{"compound": "intermetallic CoPd", "space_group": "P-6m2, No. 187", "system": "(11-20) face, 5.3 Å thick", "method": "PBEsol", "density of states within about 0.2 eV of the Fermi level [states/eV per atom]": 1.341, "spin polarisation near the Fermi level [%]": -80.95, "largest spin moment on one atom [μB]": 2.069}
{"compound": "Mo", "space_group": "Im-3m", "system": "(001) surface, 9.4 Å film", "method": "PBE", "density of states within about 0.2 eV of the Fermi level [states/eV per atom]": 0.954}
{"compound": "Re3Al", "space_group": "Cmcm", "system": "C substituting for Al, 1 in 6", "method": "PET-OMAD-S (machine-learned potential)", "substitution energy [eV]": 2.96}
{"compound": "L11 PtCo", "system": "(11-20) face, 5.4 Å thick", "method": "PBEsol", "work function [eV]": 4.99}
{"compound": "NaPSe2", "space_group": "C2/m", "system": "neutral Se vacancy (5-fold site), 32-atom cell, from the pure elements", "method": "RPBE", "remark": "doubtful: it includes the strain energy of another functional's geometry", "formation energy [eV]": 1.40}
{"compound": "3R-MoSSe", "space_group": "R3m", "system": "sheet, 2 layers", "method": "PBE+D3(BJ)", "cleavage energy [J/m2]": 0.61}
{"compound": "Al2PAs", "space_group": "R3m, No. 160", "system": "Ge atom occupying an Al lattice site (next to 3 As and 1 P), +0.5% (0001) biaxial strain ({111} of the parent cubic lattice), 1 out of 14 replaced", "method": "LDA", "remark": "doubtful: it includes the strain energy of another functional's geometry", "substitution energy [eV]": 1.89}
{"compound": "intermetallic TiMoAl10", "space_group": "R-3, No. 148", "system": "Ge atom occupying an Al lattice site (next to 9 Al and 3 Ti), site fraction 1/40", "method": "PBE", "lattice constant a [Å]": 4.995, "lattice constant c [Å]": 26.48, "mean distance from the doped site to its 12 nearest neighbours [Å]": 2.839, "change in volume per atom [%]": 0.023}